compound	space group	case	theory	atomic volume [Å³ per atom]
FeMnMo₄B₄	P4/m	+2% biaxial strain in the (001) plane	SevenNet-0 (machine-learned potential)	11
half-Heusler CoMnTe	-	-	LDA	16
SnSiGeO₆	P1	-	rigid-ion Morse (force field)	16
GeBi₂S₂Te₂	I-4m2	-	LDA	29